First-principles data

Q: What does r²SCAN give for C15 ZrZn<sub>2</sub> (#227)?
A: The v<sub>T</sub> is 3.13 km/s and the θ<sub>D</sub> is 405 K.
In experiments on it, the Debye temperature is 327 K (cubic Laves phase, MgCu2 type, polycrystal, calorimetric, at 0 K, zero field).

Q: What does r²SCAN give for marcasite-type iron diselenide?
A: The v<sub>T</sub> is 3.77 km/s and the θ<sub>D</sub> is 484 K.
Experiment gives it a Debye temperature of 366 K (calorimetric, low-temperature limit).